DFT results

Ta6NbWC8 (Immm), neutral Ta vacancy (site 3 of 3), 32-atom cell / r²SCAN / density of states N(E) averaged over approximately EF ± 0.4 eV 0.307 states/eV per atom
Sr₅As₃ (P6₃/mcm, #193), La dopant on a Sr site (LaSr) (14-fold site), sublattice concentration 1/30 / r²SCAN / density of states N(E) averaged over approximately EF ± 0.4 eV 0.252 states/eV per atom
Co₃IrSi₂ (Pmc2₁, #26) / HSE06 / density of states N(E) averaged over approximately EF ± 0.4 eV 0.215 states/eV per atom / spin polarisation near the Fermi level 0.77 % / maximum atom-resolved spin moment 1.805 μ_B
NiY₂Ge₃ (P6/mmm, #191), Zn dopant on a Ni site (ZnNi), sublattice concentration 1/4 / HSE06 / density of states N(E) averaged over approximately EF ± 0.4 eV 0.291 states/eV per atom
MoTaC₂ (P3̄m1, #164), neutral Mo monovacancy (VMo), supercell of 36 atoms / HISS / density of states N(E) averaged over approximately EF ± 0.4 eV 0.434 states/eV per atom
ScIr2Ga4 (R-3m) / GGA-PBEsol / density of states N(E) averaged over approximately EF ± 0.4 eV 0.438 states/eV per atom
MnIr3 (I4/mmm), Mg substituting for Mn, 1 in 8 / GGA-PBEsol / density of states N(E) averaged over approximately EF ± 0.4 eV 0.862 states/eV per atom / spin polarisation near the Fermi level 1.52 % / net spin magnetic moment per cell 1.575 μ_B / maximum atom-resolved spin moment 2.581 μ_B
PdIrMg₄Ge₂ (P6̄m2, #187), Sn dopant on a Ge site (SnGe) (next to 3 Ir), doped with 25% tin / TM / density of states N(E) averaged over approximately EF ± 0.4 eV 0.212 states/eV per atom
PdNi₃Ba₂P₈ (P4̄m2, #115) / r²SCAN (remark: doubtful: the k-mesh, or the interpolation on it, may be too coarse) / density of states N(E) averaged over approximately EF ± 0.4 eV 0.335 states/eV per atom
ZrHfCGe (P6̄m2, #187), neutral Zr on the Hf site (ZrHf), supercell of 32 atoms / optB86b-vdW / density of states N(E) averaged over approximately EF ± 0.4 eV 0.369 states/eV per atom
SnW₈ (I4/mmm, #139) / r²SCAN / density of states N(E) averaged over approximately EF ± 0.4 eV 0.364 states/eV per atom
NiCu3 (C2/m), neutral O interstitial, 32-atom cell / r²SCAN (remark: doubtful: the average over energy may be far from the value at the Fermi level itself, and can even change the other way) / density of states N(E) averaged over approximately EF ± 0.4 eV 0.468 states/eV per atom
Ba3In5 (P63/mmc), neutral In vacancy (10-fold site), 32-atom cell / r2SCAN+SOC / density of states N(E) averaged over approximately EF ± 0.4 eV 0.527 states/eV per atom
ZnNiPtHf (F4̄3m, #216), neutral Zn on the Pt site (ZnPt), supercell of 32 atoms / HSE06 / density of states N(E) averaged over approximately EF ± 0.4 eV 0.429 states/eV per atom
SnMn₄Sb₃ (P6̄m2, #187) / GGA-PBEsol / density of states N(E) averaged over approximately EF ± 0.4 eV 0.774 states/eV per atom / spin polarisation near the Fermi level -30.93 % / maximum atom-resolved spin moment 2.947 μ_B
Pd₂PtZr (P4/mmm, #123), Hf dopant on a Zr site (HfZr), sublattice concentration 1/8 / r²SCAN (remark: doubtful: the average over energy may be far from the value at the Fermi level itself, and can even change the other way) / density of states N(E) averaged over approximately EF ± 0.4 eV 0.457 states/eV per atom